Q: What does Boltzmann transport at a constant relaxation time (r²SCAN's bands fitted to HSE06's, with spin-orbit coupling) give for Bi2MgTe4 [R-3m, #166] (temperature: 300, bands: hse06, doping: 19)?
A: The S (p = 10¹⁹ cm⁻³, T = 300 K, constant τ) is 125 μV K⁻¹, the hole inertial (conductivity) effective mass at 300 K for p = 10¹⁹ cm⁻³ is 0.30 mₑ, the complexity factor at 300 K under 10¹⁹ cm⁻³ hole doping is 0.6, the peak thermoelectric power factor (PF) for holes at 300 K with a constant relaxation time of 10 fs is 1.6 μW/(cm K²), the best-axis power factor S²σ at optimal hole doping at 300 K for a relaxation time of 10 fs is 19.9 μW/(cm K²) and the p-type PF_best/PF_worst at 300 K and the optimal doping for the best axis is 1.6.